Calculated properties

Within DD-r2SCAN, selenium at the oxygen position (Se_{O}) in monoclinic ZrO2 (O site with Zr coordination number 3 and average bond distance 2.09 Å, supercell moment 0 μB for charge 0, 1 μB for charge -1) (remark: the host also self-traps holes; such values missed their lab check) is found to have a vertical emission energy for radiative hole capture at charge state -1 of 4.58 eV.
The hydrogen–carbon complex (H_{i}–C_{i}) in 4H-SiC (net spin moment: 0 μB for charge +1, 1 μB for charge 0) was studied in HISS (remark: such values missed their lab check), where its vertical optical emission energy, conduction band to defect, charge +1 before capture equals 1.61 eV, its vertical electron photoionization energy of the defect in charge state 0 equals 2.65 eV, its vertical emission energy for radiative hole capture at charge state 0 equals 1.03 eV and its vertical photoionization energy for hole emission from charge state +1 equals 2.07 eV.